Calculated properties

C9H11CuNO3 (P-1) by r2SCAN+rVV10 -> me* (DOS) 24 m₀, effective density of states at the conduction band edge at 300 K 2.9e+21 cm⁻³, energy separation to the next conduction band of the same spin 0.82 eV, valence-band density-of-states effective mass 23 m₀, VB effective density of states at 300 K 2.7e+21 cm⁻³, spacing between the uppermost valence band and the next one of like spin 0.36 eV
Zn2Ga6Al intermetallic (R3) by r2SCAN -> ε′(633 nm) -44, imaginary part of the dielectric constant at a wavelength of 633 nm 29
LaPt2Zn4 intermetallic (P42/mnm) by r2SCAN -> density of states at the Fermi energy including spin-orbit interaction 0.40 per eV per atom, E_coh (SOC) 3.58 eV atom⁻¹
Rh9IrZn2 intermetallic (P4/mmm) by r2SCAN -> ΔEf -0.10 eV atom⁻¹
Cu2Au2In intermetallic (C2/m) by r2SCAN -> Cu–Cu nearest-neighbor distance 2.65 Å, nearest-neighbour Cu–Au distance 2.71 Å, nearest-neighbour Au–In distance 2.80 Å
AcH2Br (P-3m1) by r2SCAN+rVV10 -> mean Bader atomic volume of actinium 23.6 Å3, mean Bader atomic volume of hydrogen 10.1 Å3, mean Bader atomic volume of bromine 38.3 Å3
C10H18BF3NO3PS (P-1) by HSE06 -> calculated minimum direct band gap 4.43 eV, calculated band gap including spin-orbit coupling 4.40 eV
ScHf2 intermetallic (C2/c) by r2SCAN -> imaginary part of the dielectric constant due to interband transitions at 0.5 eV 48, imaginary part of the dielectric constant due to interband transitions at 0.75 eV 35, imaginary part of the dielectric constant due to interband transitions at 1 eV 39, imaginary part of the dielectric constant due to interband transitions at 1.25 eV 28, imaginary part of the dielectric constant due to interband transitions at 1.5 eV 22, imaginary part of the dielectric constant due to interband transitions at 2 eV 20
Sr5Au2 intermetallic (C2/c) by r2SCAN -> mean Bader atomic volume of strontium 30.7 Å3, mean Bader atomic volume of gold 60.8 Å3
Pd2Sn intermetallic (P63/mmc) by r2SCAN -> spectral reflectance R(λ) at 450 nm 44 %, spectral reflectance R(λ) at 550 nm 46 %, spectral reflectance R(λ) at 633 nm 59 %, spectral reflectance R(λ) at 650 nm 61 %
C4H5ON2I (P-1) by r2SCAN+rVV10 shifted to the HSE06 gap -> long-wavelength index of refraction 1.78, electronic part of the relative permittivity (εel) 3.17, optical constant n at 589 nm 1.82, birefringence Δn at long wavelengths 0.345, 589 nm birefringence 0.377, Abbe value 31
lithium vanadium tungsten oxide (Li2VWO6) (P1) by r2SCAN+U shifted to the HSE06 gap -> long-wavelength index of refraction 2.23, electronic part of the relative permittivity (εel) 4.97, optical constant n at 589 nm 2.32, birefringence Δn at long wavelengths 0.089, 589 nm birefringence 0.118, Abbe value 15
K2Np3O14Te2 (P-1) by r2SCAN+U -> total magnetic moment per atom 0.05 μB/atom
AuGeTe2 (Pmm2) by r2SCAN+rVV10 -> absorption cross section per unit volume of a small sphere in water from 400 to 700 nm 9.4 μm²/μm³, absorption cross section per unit volume of a small sphere in water from 700 to 1350 nm 2.8 μm²/μm³
barium silicide (Ba3Si23) (Pm-3n) by r2SCAN -> V/N 20.8 Å3/atom
CaRhZn4 intermetallic (Pmma) by r2SCAN -> spectral reflectance R(λ) at 450 nm 48 %, spectral reflectance R(λ) at 550 nm 67 %, spectral reflectance R(λ) at 633 nm 70 %, spectral reflectance R(λ) at 650 nm 70 %